Computed values

Q: What does MS-B86bl give for a neutral vacancy on the Mg sublattice (V_Mg) (site 2 of 2) in Mg3Y2Si3N8 [Pm] (pure-element reservoirs, 32-atom supercell) (remark: doubtful: it includes the strain energy of another functional's geometry)?
A: The E_f is 4.6 eV.

Q: What does GGA-PBEsol give for the (11-20) surface of GaAl3P2As2 [P3m1] (5.9 Å film)?
A: The conduction band minimum below the vacuum level is 4.6 eV.

Q: What does GGA-PBEsol give for the (11-20) surface of YbAl2Si2 [P-3m1] (8.3 Å film) (remark: doubtful)?
A: The density of states within about 0.2 eV of the Fermi energy is 0.670 states/eV per atom.

Q: What does GGA-PBEsol give for Ta6WCo5 [Immm] (remark: not the ground state)?
A: The calculated VBM–CBM gap is 0.0 eV.

Task: estimate the MGGAC result for BeCN2 (100) [I-4m2] (11.8 Å thin film).
Answer: calculated VBM–CBM gap 4.9 eV

Q: What does r2SCAN+rVV10 give for a 2D sheet of WSnS2Te2 [Cm] (2-layer slab)?
A: The density of states within about 0.2 eV of the Fermi energy is 0.358 states/eV per atom.

Task: estimate the GGA-PBEsol result for a Cl atom occupying a F lattice site (Cl_F) (site 1 of 3) in CaTiF5 [C2/c] (1 out of 20).
Answer: net spin magnetic moment per cell 4 Bohr magnetons and maximum local spin moment 0.726 Bohr magnetons

Task: estimate the r2SCAN+rVV10 result for YTiGe [I4/mmm].
Answer: density of states within about 0.2 eV of the Fermi energy 0.448 states/eV per atom, spin polarisation near the Fermi level 38.03 % and maximum local spin moment 1.083 Bohr magnetons